Q: What does PBEsol ΔSCF on r2SCAN+rVV10 geometries give for an F atom (bonded to Mo; one of 6 alike) of intact adsorbed MoF6 on amorphous SiO2 slab with 2.1 –OSiMe3/nm² and 2.1 OH/nm² on its surface (surface coverage 0.69 nm⁻²) (remark: its lab check passed, but had no case like this; one small patch, and a learned potential made the glass; the surface is metastable, as it has a lower form; at best metastable, as a reacted form is lower; less sure, as electrons probably drifted into a level that the hole pulls down)?
A: The core-level F 1s binding energy (from the vacuum level of the adsorbate-free surface, calibrated to one measured line) is 690.79 eV.

Task: estimate the HSE06-D3//r2SCAN+rVV10 result for ClF3/chlorinated m-HfO2(-111) with 2.3 terminal + 6.9 bridging Cl nm⁻² (coverage 0.76 per nm², reacted: split into F2Cl2 (with Cl from the surface, on Hf) and F (on Hf), 1 Cl-F bond opened) (remark: not checked against measurements; other products may be lower).
Answer: reactive adsorption energy from the gas (negative if exothermic) -1.24 eV